DFT results

1. trigonal SiO2 (P3121), low-quartz structure, tension ∥ [10-10], all other σ_ij = 0: r2SCAN meta-GGA (remark: past the peak, where the crystal may have given way) volume change (at 45% tensile strain) 11.4 %
2. GaEt3 adsorbed on Si(100)-(2×1), with one Cl on each dimer atom, coverage 0.85 per nm², reacted: split into GaC4H10Cl (with Cl from the surface, unbound) and C2H5 (on Si), 1 Ga-C bond opened: ωB97M-V//r2SCAN+rVV10 (remark: not checked against measurements; other products may be lower) reactive adsorption energy from the gas (negative if exothermic) -1.50 eV
3. monoclinic HfO2 (P21/c), oxygen divacancy (V_O–V_O), charge -3, spin 1/2, on the O site with 4 Hf at a mean 2.20 Å and the O site with 4 Hf at a mean 2.20 Å, about Ci symmetry, nucleus: O with 4 Hf at 2.12 to 2.28 Å, 2.28 Å from the atom with the most spin, mean of 2 alike: HSE06 hybrid DFT principal ¹⁷O hyperfine value (smallest in size) -1.59 MHz, principal ¹⁷O hyperfine value (middle in size) -2.00 MHz, principal ¹⁷O hyperfine value (largest in size) -7.75 MHz, core-polarization part of the isotropic ¹⁷O hyperfine coupling 0.94 MHz
4. β-Si3N4(0001) surface with 6.0 NH2/nm² and 6.0 NH/nm², reaction N-SiH2(NEt2)* + H → N-SiH(NEt2)* + H2 (hydrogen abstraction by a radical; following N-H* + SiH2(NEt2)2 → N-SiH2(NEt2)* + HNEt2; the grafted Si is bonded to one NH of the surface), 1.50 nm² surface cell: r2SCAN+rVV10 (remark: not checked against measurements) reaction energy (from the separated reactants to the separated products) -0.69 eV, reaction energy (from the separated reactants to the adsorbed products, before desorption) -0.75 eV, desorption energy of the gaseous product 0.06 eV
5. aqueous half-reaction [Cu(HS)(H2O)4]⁺ + e⁻ ⇌ [Cu(HS)(H2O)] + 3 H2O, ligand, in any protonation state: sulfide: ωB97M-V/SMD//B3LYP-D4 with 12 explicit outer waters (remark: the method's mean absolute error on like measurements is 0.19 V) standard reduction potential vs SHE 0.39 V
6. InCl3 adsorbed on a bare amorphous InGaZnO4 slab, intact molecule, surface coverage 0.86 nm^-2: RPBE-D3//r2SCAN+rVV10 (remark: not checked against measurements; one small patch, and a learned potential made the glass; counts from the monomer, though the vapour can be largely dimers) adsorption energy (negative if bound) -2.63 eV
7. third intermediate in the aqueous cleavage of the Si-O bond of Si(OSiH3)2(NH2)-OSiH3 (a cluster model of silicon oxynitride) by HF with H3O⁺, 3 further explicit waters, etchant at 1 mol/L, its parts already together, associative path; at this point: adduct: ωB97M-V/SMD//B3LYP-D4 Si-O Wiberg bond order (bond to the leaving group) 0.39, intrinsic atomic orbital charge on the central Si 1.85 e, intrinsic atomic orbital charge on the leaving O -0.83 e, Si-F Wiberg bond order (new bond) 0.53
8. zincblende GaAs (F-43m), Ta replacing Ga: r2SCAN with HSE06 band edges (remark: spin-orbit coupling matters here, and is left out; less sure for a partly filled d or f shell; a charge may not be stable) transition level above valence band (+2/+1) 0.18 eV, transition level below conduction band (+2/+1) 1.18 eV